DFT results

Hf5In3 in P63/mcm was studied in MS0, where its density of states within about 0.4 eV of the Fermi level equals 0.835 states/eV per atom.
trigonal Au$_7$CuPd in P312 was studied in PBEsol, where its density of states within about 0.4 eV of the Fermi level equals 0.323 states/eV per atom and its energy of mixing from Pd2Au7 and Cu2Au7 in the P-31m structure equals -4.655 meV/atom.
Within LDA, Ta5Ni in Cmmm is found to have a density of states within about 0.4 eV of the Fermi level of 1.062 states/eV per atom.
cubic Nb$_3$Ru in Fm-3m was studied in r²SCAN+rVV10, where its density of states within about 0.4 eV of the Fermi level equals 0.589 states/eV per atom.
orthorhombic LuMn$_2$Ru$_2$ScSi$_4$ in C222 was studied in HSE06, where its density of states within about 0.4 eV of the Fermi level equals 0.293 states/eV per atom, its spin polarisation near the Fermi level equals 5.18 %, its largest spin moment on one atom equals 3.589 μB and its energy of mixing from ScMnRuSi2 and LuMnRuSi2 in the I-4m2 structure equals 1.887 meV/atom.
A neutral aluminum vacancy in tetragonal AlHfPd$_6$ in P4/mmm (32-atom host supercell) was studied in PBEsol, where its density of states within about 0.4 eV of the Fermi level equals 0.664 states/eV per atom.
Within PBEsol, a neutral Sc vacancy (12-fold site) in Y2Sc2O in P4/mmm (30-atom cell) is found to have a density of states within about 0.4 eV of the Fermi level of 1.141 states/eV per atom.
Substitutional platinum on the nickel site in tetragonal La$_2$NiY in P4mm (1-in-8 replacement) was studied in r²SCAN+rVV10, where its density of states within about 0.4 eV of the Fermi level equals 1.133 states/eV per atom.
Within HISS, TaW2MoP4 in P-6m2 is found to have a density of states within about 0.4 eV of the Fermi level of 0.300 states/eV per atom.
Within LDA, a neutral sulfur vacancy (site 1 of 6) in trigonal NbS$_3$SeW in P3m1 (48-atom host supercell) is found to have a density of states within about 0.4 eV of the Fermi level of 0.410 states/eV per atom.
Within HSE06, a neutral Y-on-Al antisite (5-fold site) in Y2PdAuAl4 in Amm2 (32-atom cell) is found to have a density of states within about 0.4 eV of the Fermi level of 0.256 states/eV per atom.
A neutral lanthanum vacancy in tetragonal Ga$_5$LaRh in P4/mmm (28-atom host supercell) was studied in r²SCAN+SOC, where its density of states within about 0.4 eV of the Fermi level equals 0.361 states/eV per atom.
cubic Ba$_2$O$_6$TaTi in Fm-3m was studied in HSE06 (remark: doubtful), where its density of states within about 0.4 eV of the Fermi level equals 0.183 states/eV per atom.
A neutral hafnium vacancy (13-fold site) in monoclinic Co$_2$Hf$_3$Si$_4$ in C2/m (27-atom host supercell) was studied in PBEsol, where its density of states within about 0.4 eV of the Fermi level equals 0.547 states/eV per atom.
Sn substituting for Mg (12-fold site) in Mg2Si in Pnma (1 in 16) was studied in r²SCAN+SOC, where its density of states within about 0.4 eV of the Fermi level equals 0.197 states/eV per atom.
Within HSE06, orthorhombic InNSc$_2$ in Cmcm is found to have a density of states within about 0.4 eV of the Fermi level of 0.448 states/eV per atom.